{"compound": "pristine W(110)", "system": "tetrakis(dimethylamido)hafnium adsorbed on a full inhibitor layer of benzenethiol (bound by PhSH → C6H5* + S* + ½ H2; 2.0 per nm²), less one molecule per cell,, slab cell with a surface area of 1.48 nm²", "method": "r2SCAN+rVV10", "d(Hf_mol···S_inh), shortest [angstrom]": 2.83, "d_min(N_molecule–W_surface) [angstrom]": 2.23, "h(Hf) of the precursor above the uppermost heavy atom of the unperturbed layer [angstrom]": 0.9, "total Bader charge of the adsorbed molecule [e]": -0.06}